Calculated properties

compound  symmetry  system  functional  remark  electron affinity [eV]
ilmenite-type GeO₃Zn(101̄1) slab  R3̄, No. 148  film thickness 4.1 Å  HSEsol  -  3.6
TaSe2H  R3m  sheet, 1 layer  mBEEF  -  3.8
MgO₅Si₂(001) slab  Cmcm, No. 63  film thickness 14.4 Å  HSE06  -  3.2
CsPbTlCl6  P312  (11-20) surface, 7.2 Å film  HSE06  -  4.1
Cl₅NiRb₂(100) slab  I4mm, No. 107  film thickness 14.1 Å  HISS  -  6.0
Li3SbNi2O6  C2/m  (010) surface, 8.9 Å film  PBEsol  -  4.4
Al₂Se₃  P3m1, No. 156  2D slab, 1L nanosheet  HLE17  doubtful  5.8
HfZr2S6  -  sheet  LDA  -  5.5
LaY3S6  P21/m  (010) surface, 4.0 Å film  SG4  -  3.4
scheelite-type EuO₄V(001) slab  -  film thickness 11.3 Å  r2SCAN  -  7.0
MnTeMoO6  -  N substituting for O (3-fold site) in a sheet, 1 in 24  r2SCAN  not the ground state; doubtful  5.9
La₂STe₂(110) slab  Cmc2₁, No. 36  film thickness 8.7 Å  PBEsol  -  3.8